crystal  system  method  remark  result
amorphous HfO₂ surface bearing 6.7 OH groups per nm²  reaction [C4H10O3P]H* + HfCp(NMe2)3 → [C4H10O3P]Hf(C5H5)(NMe2)2* + HNMe2 (HfCp(NMe2)3 = (cyclopentadienyl)tris(dimethylamido)hafnium) at a full inhibitor layer of butylphosphonic acid (bound by BuPO3H2 + OH* → PC4H10O3* + H2O; 3.3 per nm²), A = 1.19 nm² per cell  ωB97M-V//r²SCAN+rVV10  not checked against measurements; one patch of a glass that a learned potential made; the top may be a constrained point on the way into the layer  TS energy relative to separated reactants -0.83 eV
amorphous phase of ZrSiO₄  reaction Si-O + H2O → Si-OH + H-O of one molecule with one Si-O bond, one 1.62 Å bond screened for low product energy, nearest neighbours 4 O for the attacked Si and 1 Si plus 2 Zr for the leaving O, whose remaining bonds lie 90° and 171° from this one  rev-vdW-DF2 on r²SCAN+rVV10 geometries  barely checked against measurements; a learned potential made the glass; other bonds change too; probably about 0.2 eV too low, to judge by coupled cluster on molecules; the search is unsure in glasses with a metal; the attacked bond doesn't fully break; a higher saddle may lie on the way  ΔE‡ (relative to the separated gas molecule and glass) 0.36 eV
amorphous Al₂O₃ surface bearing 7.2 OH groups per nm²  reaction O-H* + AlMe3 → O-AlMe2* + CH4 (AlMe3 = trimethylaluminium), A = 1.11 nm² per cell  optB88-vdW//r²SCAN+rVV10  r2SCAN+rVV10 missed its lab check on barriers; a lower path may exist; one patch of a glass that a learned potential made; the slab has a lower form  TS energy relative to separated reactants -1.48 eV
amorphous SiO2 with 4.1 OH per nm²  reaction O-H* + Ru(EtCp)2 → O-Ru(EtCp)* + EtCpH (Ru(EtCp)2 = bis(ethylcyclopentadienyl)ruthenium) at a full inhibitor layer of (3-aminopropyl)triethoxysilane (bound by APTES + H* → SiC7H18NO2* + C2H6O; 1.4 per nm²), less one molecule per cell,, 1.45 nm² cell  r²SCAN+rVV10  not checked against measurements; one patch of a glass that a learned potential made; the slab has a lower form  TS energy relative to separated reactants 1.22 eV; activation energy Ea referenced to the adsorbed state 2.43 eV; adsorbed-product state energy with respect to the isolated reactants 0.27 eV; reaction energy from the separated reactants to the separated products 1.92 eV
amorphous phase of MgSiO₃  reaction Si-O + HF → Si-F + H-O of one molecule with one Si-O bond, for cleavage of one typical Si–O bond of length 1.61 Å, Si center bound to 4 O, departing O bound to 2 Si and 1 Mg, angles at O of 126° and 130° to the bond  PBE0-D3(BJ) on r²SCAN+rVV10 geometries  barely checked against measurements; a learned potential made the glass; other bonds change too; probably about 0.2 eV too low, to judge by coupled cluster on molecules; the search is unsure in glasses with a metal; the attacked bond doesn't fully break; a higher saddle may lie on the way  ΔE‡ (relative to the separated gas molecule and glass) 1.35 eV
bare Cu(111)  reaction HfCp(NMe2)3 → C11H22HfN3* + H* (by C-H scission; HfCp(NMe2)3 = (cyclopentadienyl)tris(dimethylamido)hafnium) at a full inhibitor layer of butyl(dimethylamino)dimethylsilane (bound by SiMe2(nBu)(NMe2) → SiC8H20N* + ½ H2; 1.3 per nm²), less one molecule per cell,, 1.48 nm² cell  r²SCAN+rVV10  not checked against measurements  TS energy relative to separated reactants -0.63 eV; activation energy Ea referenced to the adsorbed state 0.65 eV; shift of the transition-state energy by the inhibitor, inhibited less uninhibited surface, each at its best site 0.01 eV; adsorbed-product state energy with respect to the isolated reactants -0.85 eV
clean W(110)  reaction [CH2O]* + Hf(MeCp)2Me(OMe) → Me* + [CH2O]Hf(MeCp)2(OMe)* (Hf(MeCp)2Me(OMe) = methoxo(methyl)bis(methylcyclopentadienyl)hafnium) at a full inhibitor layer of trimethoxy(propyl)silane (bound by Si(nPr)(OMe)3 → SiC5H13O2* + CH2O* + ½ H2; 2.0 per nm²), A = 1.48 nm² per cell  r²SCAN+rVV10  not checked against measurements; from a constrained structure, not a true saddle  TS energy relative to separated reactants 0.76 eV; activation energy Ea referenced to the adsorbed state 1.88 eV
clean Mo(110)  reaction C4H10O3P* + H2O → BuPO3H2 + OH* at a full inhibitor layer of butylphosphonic acid (bound by BuPO3H2 → PC4H10O3* + ½ H2; 5.9 per nm²), A = 1.54 nm² per cell  optB88-vdW//r²SCAN+rVV10  r2SCAN+rVV10 missed its lab check on layers' densities and losses; a higher saddle may lie on the way  TS energy relative to separated reactants 0.65 eV
Cu2O(100) with 5.6 bridging OH per nm² (a model of copper's native oxide)  reaction O-H* + Ru(tmm)(CO)3 → O-Ru(CO)3(tmm·H)* (Ru(tmm)(CO)3 = tricarbonyl(trimethylenemethane)ruthenium) at a full inhibitor layer of butanethiol (bound by BuSH + OH* → C4H9S* + H2O; 5.6 per nm²), less one molecule per cell,, 1.43 nm² cell  HSE06-D3(BJ)//r²SCAN+rVV10  not checked against measurements; from a constrained structure, not a true saddle  TS energy relative to separated reactants 4.33 eV; activation energy Ea referenced to the adsorbed state 4.86 eV; shift of the transition-state energy by the inhibitor, inhibited less uninhibited surface, each at its best site 4.02 eV
amorphous SiCN:H with a hydrogen content of 39 at.% (simulation cell Si₃₆N₂₂C₂₈H₅₄)  reaction Si-H + H2 → Si-H + H2 of one molecule with one Si-H bond, cleavage of one 1.49 Å bond chosen for a low-lying transition state, between an attacked Si bonded to 1 H, 2 N and 1 C and a leaving H bonded to 1 Si  r²SCAN on r²SCAN+rVV10 geometries  barely checked against measurements; the glass is a bond-switching model; other bonds change too; probably about 0.2 eV too low, to judge by coupled cluster on molecules  ΔE‡ (relative to the separated gas molecule and glass) 2.45 eV; E_act with respect to the molecule's most favorable state next to the bond 2.48 eV
amorphous phase of ZrO₂  reaction Zr-O + NH3 → Zr-NH2 + H-O of one molecule with one Zr-O bond, 2 typical bonds, averaged  PBE0-D3(BJ) on r²SCAN+rVV10 geometries  barely checked against measurements; a learned potential made the glass; probably about 0.2 eV too low, to judge by coupled cluster on molecules; the search is unsure in glasses with a metal; the molecule may have easier ways to react; at some sites the attacked bond doesn't fully break; at some sites it includes a lasting rearrangement of the glass  ΔE‡ (relative to the separated gas molecule and glass) 2.52 eV
clean Ru(0001)  reaction Ru(tmm)(CO)3 → Ru(tmm)(CO)2* + CO* (Ru(tmm)(CO)3 = tricarbonyl(trimethylenemethane)ruthenium) at a full inhibitor layer of 1,2,4-triazole (bound by triazole → C2H3N3*; 3.8 per nm²), less one molecule per cell,, A = 1.57 nm² per cell  r²SCAN+rVV10  not checked against measurements; the inhibitors move aside, over an unknown barrier; the top may be a constrained point on the way into the layer  TS energy relative to separated reactants -0.85 eV; shift of the transition-state energy by the inhibitor, inhibited less uninhibited surface, each at its best site 3.09 eV